Relaxed structures from a DFT study of the reaction NH2* + HCOOH → O2CH* + NH3 (surface group's replacement) on GaN(10-10), with one NH2 on each top Ga and one H on each top N

They can include metastable forms, forms that only their symmetry keeps from distorting, and reference structures, such as a clean host or a free molecule. Many lattices were held, and may come from another functional. Learned potentials proposed many of the starting structures, and made any amorphous part.

A slab (1 C, 48 Ga, 35 H, 59 N and 2 O atoms), relaxed in r2SCAN+rVV10 with the first 72 atoms held:
145
Lattice="10.8451 0 0 -4.9375 9.0948 0 0 0 30" pbc="T T F"
H 2.153 0.94 6
H 4.947 2.454 6.001
H 7.739 3.969 6
H -0.313 5.485 6.001
H 2.476 7.003 6
H 5.271 8.517 6.001
H 4.32 0.944 6.148
H 7.113 2.458 6.148
H -0.94 3.975 6.149
H 1.854 5.49 6.149
H 4.644 7.007 6.148
H -3.407 8.523 6.148
N 1.445 0.383 6.471
N 4.237 1.899 6.471
N 7.03 3.414 6.471
N -1.023 4.93 6.472
N 1.769 6.446 6.472
N 4.561 7.962 6.471
H 8.385 1.216 7.479
H 0.332 2.733 7.479
H 3.125 4.248 7.479
H 5.918 5.764 7.479
H -2.135 7.279 7.479
H 0.656 8.796 7.479
Ga 1.394 0.711 8.309
Ga 4.186 2.227 8.309
Ga 6.979 3.743 8.309
Ga -1.074 5.258 8.309
Ga 1.718 6.775 8.31
Ga 4.51 8.29 8.309
N 8.537 0.934 8.448
N 0.484 2.45 8.448
N 3.276 3.966 8.448
N 6.068 5.481 8.448
N -1.985 6.997 8.448
N 0.807 8.513 8.448
Ga 6.809 0.778 9.312
N 3.084 0.95 9.274
Ga -1.244 2.294 9.312
N 5.876 2.466 9.274
Ga 1.548 3.81 9.312
N 8.668 3.982 9.274
Ga 4.341 5.326 9.312
N 0.615 5.498 9.275
Ga -3.712 6.841 9.312
N 3.407 7.013 9.274
Ga -0.92 8.357 9.312
N 6.199 8.529 9.274
N 7.122 0.198 11.127
Ga 2.79 1.514 11.105
N -0.93 1.714 11.127
Ga 5.582 3.03 11.106
N 1.862 3.23 11.127
Ga 8.374 4.546 11.106
N 4.654 4.745 11.127
Ga 0.321 6.062 11.106
N -3.399 6.261 11.127
Ga 3.113 7.577 11.106
N -0.607 7.777 11.128
Ga 5.905 9.093 11.105
Ga 5.421 0.001 12.048
N 1.697 0.198 12.031
Ga 8.213 1.517 12.047
N 4.489 1.714 12.031
Ga 0.16 3.033 12.048
N 7.282 3.229 12.032
Ga 2.952 4.549 12.048
N -0.771 4.745 12.031
Ga 5.745 6.064 12.048
N 2.021 6.261 12.031
Ga -2.309 7.58 12.048
N 4.813 7.777 12.031
Ga 1.395 0.754 13.866
N 8.519 0.958 13.884
Ga 4.183 2.275 13.866
N 0.469 2.471 13.879
Ga 6.978 3.787 13.868
N 3.257 3.989 13.877
Ga -1.075 5.304 13.867
N 6.051 5.503 13.877
Ga 1.713 6.819 13.868
N -2.004 7.018 13.878
Ga 4.508 8.336 13.866
N 0.786 8.532 13.879
Ga 6.812 0.753 14.797
N 3.094 0.953 14.789
Ga -1.227 2.279 14.802
N 5.884 2.468 14.793
Ga 1.56 3.79 14.808
N 8.679 3.986 14.795
Ga 4.351 5.306 14.801
N 0.622 5.501 14.796
Ga -3.703 6.819 14.806
N 3.416 7.018 14.792
Ga -0.914 8.333 14.808
N 6.206 8.532 14.791
Ga -0.006 0.012 16.614
N 7.122 0.19 16.637
Ga 2.774 1.53 16.61
N -0.919 1.72 16.644
Ga 5.554 3.055 16.612
N 1.869 3.237 16.631
Ga -2.474 4.566 16.62
N 4.656 4.761 16.63
Ga 0.305 6.069 16.624
N -3.393 6.266 16.633
Ga 3.102 7.578 16.616
N -0.604 7.776 16.636
N 1.708 0.166 17.489
Ga 8.22 1.52 17.496
N 4.496 1.685 17.493
N 7.28 3.202 17.479
N -0.758 4.704 17.512
N 2.028 6.229 17.502
N 4.821 7.752 17.5
Ga 0.204 3 17.635
Ga 2.982 4.519 17.605
Ga 5.777 6.036 17.605
Ga -2.285 7.555 17.607
Ga 0.497 9.063 17.607
H 1.481 0.545 18.421
H 4.282 2.044 18.432
H 7.126 3.515 18.444
H 1.811 6.592 18.439
H 4.648 8.09 18.45
H -0.989 5.034 18.457
O 8.461 0.832 19.268
N 0.708 2.312 19.312
N 3.402 3.901 19.337
N 6.137 5.414 19.344
N -1.932 6.929 19.348
N 0.865 8.432 19.35
H 1.67 2.579 19.523
H 4.363 4.151 19.577
H 7.113 5.566 19.599
H -0.966 7.099 19.62
H 1.766 8.788 19.66
H 0.189 8.75 20.039
H 0.13 2.65 20.074
O 8.732 2.907 20.09
H 2.81 4.267 20.076
H 5.578 5.838 20.078
H -2.517 7.345 20.067
C 8.643 1.7 20.228
H 8.711 1.224 21.223

A slab (1 C, 48 Ga, 35 H, 59 N and 2 O atoms), relaxed in r2SCAN+rVV10 with the first 72 atoms held:
145
Lattice="10.8451 0 0 -4.9375 9.0948 0 0 0 30" pbc="T T F"
H 2.153 0.94 6
H 4.947 2.454 6.001
H 7.739 3.969 6
H -0.313 5.485 6.001
H 2.476 7.003 6
H 5.271 8.517 6.001
H 4.32 0.944 6.148
H 7.113 2.458 6.148
H -0.94 3.975 6.149
H 1.854 5.49 6.149
H 4.644 7.007 6.148
H -3.407 8.523 6.148
N 1.445 0.383 6.471
N 4.237 1.899 6.471
N 7.03 3.414 6.471
N -1.023 4.93 6.472
N 1.769 6.446 6.472
N 4.561 7.962 6.471
H 8.385 1.216 7.479
H 0.332 2.733 7.479
H 3.125 4.248 7.479
H 5.918 5.764 7.479
H -2.135 7.279 7.479
H 0.656 8.796 7.479
Ga 1.394 0.711 8.309
Ga 4.186 2.227 8.309
Ga 6.979 3.743 8.309
Ga -1.074 5.258 8.309
Ga 1.718 6.775 8.31
Ga 4.51 8.29 8.309
N 8.537 0.934 8.448
N 0.484 2.45 8.448
N 3.276 3.966 8.448
N 6.068 5.481 8.448
N -1.985 6.997 8.448
N 0.807 8.513 8.448
Ga 6.809 0.778 9.312
N 3.084 0.95 9.274
Ga -1.244 2.294 9.312
N 5.876 2.466 9.274
Ga 1.548 3.81 9.312
N 8.668 3.982 9.274
Ga 4.341 5.326 9.312
N 0.615 5.498 9.275
Ga -3.712 6.841 9.312
N 3.407 7.013 9.274
Ga -0.92 8.357 9.312
N 6.199 8.529 9.274
N 7.122 0.198 11.127
Ga 2.79 1.514 11.105
N -0.93 1.714 11.127
Ga 5.582 3.03 11.106
N 1.862 3.23 11.127
Ga 8.374 4.546 11.106
N 4.654 4.745 11.127
Ga 0.321 6.062 11.106
N -3.399 6.261 11.127
Ga 3.113 7.577 11.106
N -0.607 7.777 11.128
Ga 5.905 9.093 11.105
Ga 5.421 0.001 12.048
N 1.697 0.198 12.031
Ga 8.213 1.517 12.047
N 4.489 1.714 12.031
Ga 0.16 3.033 12.048
N 7.282 3.229 12.032
Ga 2.952 4.549 12.048
N -0.771 4.745 12.031
Ga 5.745 6.064 12.048
N 2.021 6.261 12.031
Ga -2.309 7.58 12.048
N 4.813 7.777 12.031
Ga 1.396 0.756 13.866
N 8.517 0.955 13.882
Ga 4.183 2.275 13.867
N 0.467 2.47 13.878
Ga 6.978 3.787 13.867
N 3.255 3.987 13.878
Ga -1.074 5.306 13.866
N 6.049 5.502 13.879
Ga 1.715 6.82 13.867
N -2.005 7.019 13.879
Ga 4.51 8.335 13.867
N 0.784 8.532 13.879
Ga 6.812 0.751 14.796
N 3.093 0.955 14.793
Ga -1.229 2.276 14.797
N 5.885 2.468 14.791
Ga 1.557 3.789 14.808
N -2.165 3.986 14.79
Ga 4.349 5.304 14.804
N 0.625 5.503 14.793
Ga 7.14 6.82 14.807
N 3.417 7.018 14.791
Ga -0.916 8.335 14.809
N 6.209 8.535 14.793
Ga 10.843 0.001 16.619
N 7.121 0.181 16.636
Ga 2.777 1.531 16.617
N -0.923 1.706 16.637
Ga 5.555 3.054 16.612
N 1.85 3.227 16.636
Ga -2.476 4.578 16.612
N 4.639 4.75 16.632
Ga 0.311 6.081 16.617
N -3.4 6.272 16.634
Ga 3.113 7.573 16.617
N -0.605 7.783 16.637
N 1.712 0.169 17.504
Ga 8.212 1.512 17.488
N 4.501 1.686 17.495
N 7.294 3.203 17.461
N -0.757 4.721 17.496
N 2.035 6.229 17.503
N 4.832 7.742 17.492
Ga 0.171 3.007 17.609
Ga 2.964 4.501 17.61
Ga 5.771 6.007 17.614
Ga -2.282 7.545 17.612
Ga 0.497 9.069 17.609
H 1.548 0.543 18.446
H 4.323 2.085 18.429
H 7.158 3.455 18.447
H -0.994 5.087 18.43
H 1.812 6.57 18.445
H 4.671 8.035 18.459
O 8.549 0.897 19.272
N 3.323 3.818 19.324
N -1.904 6.875 19.326
N 0.512 2.375 19.358
N 6.005 5.571 19.412
N 0.841 8.44 19.358
H -0.189 1.692 19.632
H 1.799 8.645 19.628
H 2.568 3.219 19.653
H 5.552 4.705 19.688
H 6.978 5.494 19.693
H -0.989 7.181 19.653
H 3.501 4.511 20.044
H -2.58 7.109 20.047
H 0.461 3.109 20.061
H 0.261 8.889 20.062
C 8.166 1.588 20.323
O 7.583 2.653 20.32
H 8.44 1.083 21.268

A slab (1 C, 48 Ga, 35 H, 59 N and 2 O atoms), relaxed in r2SCAN+rVV10 with the first 72 atoms held:
145
Lattice="10.8451 0 0 -4.9375 9.0948 0 0 0 30" pbc="T T F"
H 2.153 0.94 6
H 4.947 2.454 6.001
H 7.739 3.969 6
H -0.313 5.485 6.001
H 2.476 7.002 6
H 5.27 8.517 6.001
H 4.32 0.944 6.148
H 7.113 2.458 6.148
H -0.94 3.975 6.149
H 1.854 5.49 6.149
H 4.644 7.007 6.148
H -3.407 8.523 6.148
N 1.445 0.383 6.471
N 4.237 1.899 6.471
N 7.03 3.414 6.471
N -1.023 4.93 6.472
N 1.769 6.446 6.472
N 4.561 7.962 6.471
H 8.385 1.216 7.479
H 0.332 2.733 7.479
H 3.125 4.248 7.479
H 5.918 5.764 7.479
H -2.136 7.279 7.479
H 0.656 8.796 7.479
Ga 1.394 0.711 8.309
Ga 4.186 2.227 8.309
Ga 6.978 3.742 8.309
Ga -1.074 5.258 8.31
Ga 1.718 6.775 8.31
Ga 4.51 8.29 8.309
N 8.537 0.934 8.448
N 0.484 2.45 8.448
N 3.276 3.966 8.448
N 6.068 5.481 8.448
N -1.985 6.997 8.448
N 0.807 8.513 8.448
Ga 6.809 0.778 9.312
N 3.084 0.95 9.274
Ga -1.244 2.294 9.312
N 5.876 2.466 9.274
Ga 1.548 3.81 9.312
N 8.668 3.982 9.274
Ga 4.341 5.326 9.312
N 0.615 5.498 9.275
Ga -3.712 6.842 9.312
N 3.407 7.013 9.274
Ga -0.92 8.357 9.312
N 6.199 8.529 9.274
N 7.122 0.198 11.128
Ga 2.79 1.514 11.105
N -0.93 1.714 11.127
Ga 5.582 3.03 11.106
N 1.862 3.23 11.127
Ga 8.374 4.546 11.106
N 4.654 4.746 11.127
Ga 0.321 6.062 11.106
N -3.399 6.261 11.127
Ga 3.113 7.577 11.106
N -0.607 7.777 11.128
Ga 5.905 9.093 11.105
Ga 5.421 0.001 12.048
N 1.697 0.198 12.031
Ga 8.213 1.517 12.047
N 4.49 1.714 12.031
Ga 0.16 3.033 12.048
N 7.282 3.229 12.032
Ga 2.952 4.549 12.048
N -0.771 4.745 12.031
Ga 5.744 6.064 12.048
N 2.021 6.261 12.031
Ga -2.309 7.58 12.048
N 4.813 7.777 12.031
Ga 1.398 0.757 13.867
N 8.515 0.955 13.883
Ga 4.184 2.275 13.867
N 0.466 2.47 13.879
Ga 6.979 3.787 13.868
N 3.255 3.987 13.878
Ga -1.073 5.306 13.865
N 6.048 5.5 13.878
Ga 1.717 6.821 13.867
N -2.007 7.018 13.878
Ga 4.51 8.336 13.867
N 0.784 8.531 13.88
Ga 6.809 0.75 14.801
N 3.095 0.957 14.796
Ga -1.231 2.275 14.798
N 5.887 2.469 14.794
Ga 1.558 3.787 14.807
N -2.164 3.987 14.792
Ga 4.349 5.301 14.804
N 0.627 5.502 14.79
Ga 7.138 6.818 14.804
N 3.42 7.018 14.791
Ga -0.918 8.335 14.809
N -4.635 8.535 14.793
Ga 0.001 0.011 16.616
N 7.107 0.185 16.643
Ga 2.79 1.533 16.623
N 9.914 1.709 16.638
Ga 5.564 3.043 16.619
N 1.853 3.225 16.635
Ga -2.476 4.579 16.612
N 4.641 4.739 16.632
Ga 0.313 6.084 16.612
N 7.429 6.264 16.632
Ga 3.105 7.583 16.616
N -0.623 7.774 16.632
N 1.716 0.178 17.503
Ga 8.201 1.508 17.497
N 4.513 1.68 17.508
N 7.303 3.214 17.479
N -0.754 4.725 17.493
N 2.04 6.23 17.493
N 4.83 7.753 17.5
Ga 0.173 3.006 17.606
Ga 2.958 4.506 17.608
Ga 5.749 6.015 17.604
Ga -2.306 7.542 17.607
Ga 0.481 9.043 17.633
H 1.531 0.556 18.441
H 4.356 2.062 18.45
H 7.13 3.506 18.447
H -0.94 5.102 18.432
H 1.848 6.626 18.425
H 4.64 8.084 18.449
O 8.651 0.923 19.264
N 3.299 3.832 19.332
N -2.015 6.849 19.337
N 0.781 8.262 19.316
N 0.498 2.366 19.354
N 6.072 5.393 19.351
H 0.039 7.596 19.531
H 2.598 3.149 19.614
H 5.452 4.624 19.602
H -2.761 6.194 19.578
H -0.287 1.797 19.663
H 0.583 3.114 20.037
O 6.784 1.853 20.105
H 3.344 4.53 20.068
H 5.976 6.092 20.081
H -1.99 7.547 20.075
H 0.809 8.935 20.073
C 7.832 1.246 20.231
H 8.191 0.906 21.219

A slab (1 C, 48 Ga, 35 H, 59 N and 2 O atoms), relaxed in r2SCAN+rVV10 with the first 72 atoms held:
145
Lattice="10.8451 0 0 -4.9375 9.0948 0 0 0 30" pbc="T T F"
H 2.153 0.94 6
H 4.947 2.454 6.001
H 7.739 3.969 6
H -0.313 5.485 6.001
H 2.476 7.003 6
H 5.271 8.517 6.001
H 4.32 0.944 6.148
H 7.113 2.458 6.148
H -0.94 3.975 6.149
H 1.854 5.49 6.149
H 4.644 7.007 6.148
H -3.407 8.523 6.148
N 1.445 0.383 6.471
N 4.237 1.899 6.471
N 7.03 3.414 6.471
N -1.023 4.93 6.472
N 1.769 6.446 6.472
N 4.561 7.962 6.471
H 8.385 1.216 7.479
H 0.332 2.733 7.479
H 3.125 4.248 7.479
H 5.918 5.764 7.479
H -2.135 7.279 7.479
H 0.656 8.796 7.479
Ga 1.394 0.711 8.309
Ga 4.186 2.227 8.309
Ga 6.979 3.743 8.309
Ga -1.074 5.258 8.309
Ga 1.718 6.775 8.31
Ga 4.51 8.29 8.309
N 8.537 0.934 8.448
N 0.484 2.45 8.448
N 3.276 3.966 8.448
N 6.068 5.481 8.448
N -1.985 6.997 8.448
N 0.807 8.513 8.448
Ga 6.809 0.778 9.312
N 3.084 0.95 9.274
Ga -1.244 2.294 9.312
N 5.876 2.466 9.274
Ga 1.548 3.81 9.312
N 8.668 3.982 9.274
Ga 4.341 5.326 9.312
N 0.615 5.498 9.275
Ga -3.712 6.841 9.312
N 3.407 7.013 9.274
Ga -0.92 8.357 9.312
N 6.199 8.529 9.274
N 7.122 0.198 11.127
Ga 2.79 1.514 11.105
N -0.93 1.714 11.127
Ga 5.582 3.03 11.106
N 1.862 3.23 11.127
Ga 8.374 4.546 11.106
N 4.654 4.745 11.127
Ga 0.321 6.062 11.106
N -3.399 6.261 11.127
Ga 3.113 7.577 11.106
N -0.607 7.777 11.128
Ga 5.905 9.093 11.105
Ga 5.421 0.001 12.048
N 1.697 0.198 12.031
Ga 8.213 1.517 12.047
N 4.489 1.714 12.031
Ga 0.16 3.033 12.048
N 7.282 3.229 12.032
Ga 2.952 4.549 12.048
N -0.771 4.745 12.031
Ga 5.745 6.064 12.048
N 2.021 6.261 12.031
Ga -2.309 7.58 12.048
N 4.813 7.777 12.031
Ga 1.396 0.759 13.866
N 8.515 0.955 13.888
Ga 4.185 2.275 13.867
N 0.463 2.471 13.883
Ga 6.979 3.788 13.867
N 3.254 3.986 13.877
Ga -1.073 5.305 13.866
N 6.049 5.502 13.876
Ga 1.714 6.823 13.866
N -2.006 7.017 13.876
Ga 4.511 8.337 13.866
N 0.785 8.536 13.884
Ga 6.812 0.752 14.812
N 3.093 0.958 14.791
Ga -1.233 2.273 14.807
N 5.888 2.468 14.793
Ga 1.556 3.79 14.808
N -2.164 3.984 14.791
Ga 4.346 5.306 14.797
N 0.626 5.504 14.792
Ga 7.138 6.823 14.802
N 3.414 7.02 14.784
Ga -0.92 8.336 14.807
N -4.635 8.54 14.792
Ga 0 0.008 16.621
Ga 2.783 1.528 16.617
Ga 5.554 3.053 16.61
N 1.853 3.225 16.636
Ga -2.477 4.58 16.608
N 4.637 4.745 16.622
Ga 0.306 6.088 16.614
N 7.436 6.265 16.625
Ga 3.118 7.579 16.612
N -0.627 7.778 16.63
N 7.12 0.185 16.667
N 9.911 1.709 16.659
N 1.716 0.178 17.503
Ga 8.201 1.52 17.52
N 4.511 1.682 17.487
N 7.286 3.22 17.476
N -0.757 4.726 17.491
N 2.039 6.23 17.489
N 4.84 7.744 17.473
Ga 0.177 3.012 17.612
Ga 2.964 4.504 17.601
Ga 5.755 6.018 17.593
Ga -2.308 7.542 17.611
Ga 0.48 9.04 17.624
H 1.525 0.557 18.44
H 4.358 2.019 18.444
H 7.139 3.554 18.435
H -0.948 5.107 18.429
H 1.856 6.586 18.432
H 4.605 8.012 18.438
N 3.326 3.893 19.346
N 6.075 5.392 19.34
N -1.992 6.846 19.332
O 8.38 1.444 19.423
N 0.509 2.381 19.361
N 0.595 8.515 19.408
H 2.716 3.134 19.635
H 5.383 4.682 19.583
H -2.747 6.215 19.602
H 0.066 7.673 19.613
H -0.358 2.028 19.755
H 1.515 8.422 19.817
H 0.786 3.136 19.984
H 5.979 6.121 20.043
O 3.688 8.377 20.024
H 3.274 4.604 20.069
H -1.914 7.549 20.062
C 8.512 0.476 20.273
H 8.51 0.834 21.319
